At the r²SCAN level, Bi at infinite dilution in Ca2RuO4 (space group P2_1/c) (remark: it replaces Ca) shows a solution energy referenced to the solute chemical potential at saturation of 0.51 eV and a solute relaxation volume of 5.3 Å³ per solute atom. At the r²SCAN level, dilute O substituting for B in Ti6Si2B (space group P-62m) shows a solution energy referenced to the solute chemical potential at saturation of 1.39 eV and a solute relaxation volume of -2.0 Å³ per solute atom. According to r²SCAN, Al at infinite dilution in perovskite SrIrO3 (remark: it replaces Ir) has a solution energy referenced to the solute chemical potential at saturation of -0.16 eV and a solute relaxation volume of -8.2 Å³ per solute atom. According to r²SCAN, a dilute Sc solute in hexagonal Mn3Ge (space group P63/mmc) (remark: it replaces Mn) has a solution energy referenced to the solute chemical potential at saturation of 1.36 eV and a solute relaxation volume of 16.5 Å³ per solute atom.